indium monoselenide (InSe), sheet, +1.6% uniaxial strain along a shortest lattice vector, other dimensions held by r2SCAN meta-GGA (remark: doubtful) => direction-averaged hole mass m_h (harmonic mean) 3.981 m_e
CuOF (C2/m) by r2SCAN meta-GGA (remark: doubtful) => total magnetic moment per atom 0.33 μB per atom
Ca5Li2 (C2/c), on the lattice of Ca5Au2 by r2SCAN meta-GGA => calculated band gap 0.00 eV
C2H6Zn (P21/c) by HSE06+D3(BJ) => CBM effective mass 0.77 m_e
W2SnS5Te (Cm) by PET-MAD-S 1.6+D3(BJ) (machine-learned potential) (remark: doubtful: it relaxed to a cell whose proportions differ from the given one's by over 8%) => Voigt–Reuss–Hill shear modulus 27.94 GPa, Young's modulus (Voigt–Reuss–Hill average) 69.17 GPa, ν_VRH 0.238
Ba3SrNb2O9 (P-3m1), +2.4% uniaxial strain along [11-20] by MS-PBEl => calculated band gap 3.20 eV
C10H12Cl2AgN4O2 (P-1) by GAM (remark: doubtful: a missing or small moment may come from starting with too little spin, or none) => DOS within ~0.4 eV of E_F 0.088 states/eV per atom
titanium dioxide (TiO2) (P6222), started as P6222 by DFT-LDA => ΔE relative to P63/mmc -5.14 meV atom⁻¹